1. pyrite iridium oxide: HSE06 density of states within about 0.4 eV of the Fermi energy 0.537 states/eV per atom
2. V3GaC (space group Cmcm, orthorhombic): MACE-MPA-0 (machine-learned potential) lowest zone-center optical phonon frequency (negative if imaginary) 107.9 cm^-1